Calculated properties

Cu3Rh2 in I4/mmm, tetragonal (at a pressure of 8 GPa) was studied in DFT-PBEsol, where its calculated energy band gap equals 0.00 eV.

Na2ZnSnSeS3 in Cm was studied in AM05+U, where its calculated energy band gap equals 1.10 eV.

N2OSr3Zn in P4/mmm, tetragonal was studied in vdW-DF3-opt1, where its calculated energy band gap equals 0.86 eV.

Within MS-B86bl, VRh in Pm-3m (on the lattice of VCo) is found to have a calculated energy band gap of 0.00 eV.